Formula	System	Functional	Remark	Result
the reaction Ir(EtCp)(CO)2* + H* → Ir(CO)2* + EtCpH* on Ir(111)	EtCpH: 1-ethylcyclopentadiene	harmonic transition-state theory on RPBE//rev-vdW-DF2	the saddle is only one stage's, and another may be higher; DFT didn't follow the whole path	lg(kf/s⁻¹) at 200 °C, site-normalised, unit coverages -5.0; lg(kf/s⁻¹) at 300 °C, site-normalised, unit coverages -2.0; lg(kf/s⁻¹) at 400 °C, site-normalised, unit coverages 0.1; log10(k_rev/s⁻¹) at 300 °C, per site at unit coverages -2.8
amorphous MoO3 with 4.1 OH per nm² (a model of molybdenum's native oxide)	tetrakis(dimethylamido)hafnium adsorbed on a full inhibitor layer of butanethiol (bound by BuSH + OH* → C4H9S* + H2O; 4.1 per nm²), less one molecule per cell,, 1.46 nm² cell, gas at 10 Pa	transition-state theory on optB88-vdW//r2SCAN+rVV10	not checked against measurements; one patch of a glass that a learned potential made; with estimated vibrations	base-10 logarithm of the equilibrium fractional coverage of the intact adsorbate at 250 °C, without reactions -3.1
gaseous AlBr2	name: aluminium dibromide	binary-encounter-Bethe (BEB) theory on Hartree-Fock orbitals with an ωB97M-V threshold	not checked against measurements	electron-impact ionization rate constant (Maxwellian EEDF, Te = 2 eV) 4.8e-16 m³/s; electron-impact ionization rate constant (Maxwellian EEDF, Te = 3 eV) 3.5e-15 m³/s; electron-impact ionization rate constant (Maxwellian EEDF, Te = 5 eV) 2e-14 m³/s; electron-impact ionization rate constant (Maxwellian EEDF, Te = 10 eV) 9.3e-14 m³/s
In-Ga-Zn oxide (amorphous, 1:3:6 metal atomic ratio)	Ga atom (neighbours O at 1.81, 1.84 and 1.85 Å; H at 1.73 Å; nearest metal Zn at 2.95 Å; 1.73 Å from the defect) at an O vacancy holding two H (charge +2; as one H on metal and a hydroxyl; the missing O was bonded to 1 In, 1 Ga and 2 Zn; nearest metals Ga at 1.9 Å, Zn at 2.0 Å, Zn at 2.2 Å, In at 3.1 Å and Ga at 3.5 Å)	LAK on r2SCAN geometries	such values missed their lab check; a learned potential made the glass	⁷¹Ga quadrupole coupling constant (C_Q) 26.6 MHz; ηQ 0.18
organosilicate glass (SiCOH) with two methyl groups to three Si (modelled as Si27C18O45H54)	reaction Si-O + HBr → Si-Br + H-O of one molecule with one Si-O bond, at one 1.64 Å bond picked for a low product, with the attacked Si bonded to 3 O and 1 C, and the leaving O to 2 Si at an angle of 134° to the bond	r2SCAN on r2SCAN+rVV10 geometries	the same calculation in r2SCAN+rVV10 missed its lab check on reaction energies; the glass is a bond-switching model	ΔEr with respect to the isolated gas molecule and the empty glass host (exothermic if < 0) 0.10 eV
wz-GaN with a cation-site Y concentration of 33.3%	(0001) thin film under +2% biaxial strain, one quasirandom Ga32Y16N48 supercell	LDA	the same calculation in r2SCAN+rVV10 missed its lab check	εxx^∞ (x ⊥ c) 6.58; ε∞,∥ 6.58
the aqueous reaction H2O + GeH2(OH)(SnH3) → GeH2(OH)2 + SnH4	undissociated molecules at 1 mol/L in pure water, no explicit solvent	LC-ωPBE-D3(BJ)/SMD//B3LYP-D4	checked against only a few measurements	free energy of reaction ΔGr (T = 25 °C) -6.7 kJ mol⁻¹
baddeleyite-type hafnia	Sn_Hf defect, charge-state-specific ground-state geometry	HSEsol	not checked against measurements	min eig(Pij), elastic dipole tensor, q = -2, EF − E_VBM = 0 (positive for expansion) 16.7 eV; elastic dipole tensor, middle principal component, q = -2, EF at VBM, positive if the defect expands the lattice 17.8 eV; P_max(q = -2, EF = E_VBM), largest eigenvalue of the elastic dipole tensor (positive = expansion) 27.1 eV